## AuIn<sub>2</sub>SnBi [P3m1, trigonal]
DFT (LDA) results
density of states N(E) averaged over approximately E<sub>F</sub> ± 0.2 eV: 0.480 states/eV per atom

## Ti<sub>2</sub>VIr<sub>3</sub> [P4/mmm, tetragonal], (101)-oriented surface, 11.0 Å thin film
DFT (LDA) results
density of states N(E) averaged over approximately E<sub>F</sub> ± 0.2 eV: 0.747 states/eV per atom

## MgScNi [P4/mmm, tetragonal], (110)-oriented surface, 4.5 Å thin film
DFT-HSE06 results
density of states N(E) averaged over approximately E<sub>F</sub> ± 0.2 eV: 0.558 states/eV per atom

## Zr3Pd2In [P4/mmm]
DFT-r2SCAN results
density of states N(E) averaged over approximately E<sub>F</sub> ± 0.2 eV: 0.801 states/eV per atom